First-principles data

Calculations on C₆H₁₁AuCl₂S₃ (space group P2₁2₁2₁) (-1% uniaxial strain along [001]) with BEEF-vdW yield a reciprocal of the direction-averaged inverse hole effective mass of 4.878 m_e. With PBEsol+U, we obtain for Ca₂UAs₂O₁₀ (space group C2/m) (remark: doubtful) a reciprocal of the direction-averaged inverse hole effective mass of 3.194 m_e. With DFT (LDA), we obtain for Fe₅InAl₄ (space group P4/mmm) a magnetic moment per atom of 0.53 Bohr magnetons per atom. With DFT-HSE06, we obtain for In₂O₃ (space group Cmc2₁) (-3% biaxial strain in the (001) plane) a longest O–neighbour distance in the first coordination sphere of 2.081 angstrom and a lattice strain Δd/d0 of the (001) planes of 1.688 %. Calculations on PbZn₄Se₅ (space group I4̄m2) with PET-OMat-S (machine-learned potential) yield a volume of 26.4 A^3/atom. Calculations on Cr2TiNbN4 (space group P2/m) (spins parallel) with WC yield a magnetic moment per atom of 0.45 Bohr magnetons per atom. With DFT-HSE06, we obtain for CuMoO4 (space group P4/nbm) a maximum spin magnetic moment on a single atom of 0.648 μ_B. With rVV10, we obtain for ZnNi₂Br₆ (space group P3̄1m) a magnetic moment per atom of 0.44 Bohr magnetons per atom. Calculations on Hg₇Se₆Te (space group R3m) with SevenNet-l3i5 (machine-learned potential) yield a volume of 31.8 A^3/atom. With PET-OMat-S (machine-learned potential), we obtain for YCrFeCoC (space group Pmmm) (-4.5% biaxial strain in the (001) plane) a volume of 11.8 A^3/atom. With vdW-DF-cx, we obtain for Pb₃CdS₂Se₂ (space group R3m) (-1.5% biaxial strain in the (11-20) plane) a reciprocal of the direction-averaged inverse hole effective mass of 0.245 m_e, an E_strain of 3.413 meV atom⁻¹ and a mean in-plane stress σ∥ (positive = tensile) of -1.433 GPa. With DFT-r2SCAN, we obtain for TaSiP (space group P4/nmm) a computed VBM–CBM gap of 0.00 eV. With HSE06+D3(BJ), we obtain for C₁₂H₁₂N₂Te₂ (space group P1̄) (at 4 GPa) (remark: doubtful: the cell isn't fully relaxed) an average electron effective mass of 0.75 m_e. With DFT-PBEsol, we obtain for MnCu₅ (space group Cmmm) (remark: without LO-TO splitting) a highest optical phonon frequency at Γ of 261 1/cm. With DFT-HSE06, we obtain for Sn₃PbO₈ (space group Pm) (-1% biaxial strain in the (001) plane) a strong-absorption edge at α = 10 × 10⁴ cm⁻¹ of 3.323 eV, a reflectivity R(λ = 589 nm) of 14.66 %, a real refractive index (589 nm) of 2.241, an optical extinction coefficient at a wavelength of 589 nm of 0.006, a real refractive index (193 nm) of 2.125 and an optical extinction coefficient at a wavelength of 193 nm of 0.606. Calculations on LaAlO (space group P4/nmm) with DFT-r2SCAN yield a density of states N(E) averaged over approximately EF ± 0.2 eV of 0.495 states/eV per atom, an elastic stiffness c11 of 91.65 GPa, an elastic stiffness c12 of 38.30 GPa, an elastic stiffness c13 of 35.92 GPa, an elastic stiffness c33 of 123.9 GPa and an elastic stiffness c44 of -11.47 GPa.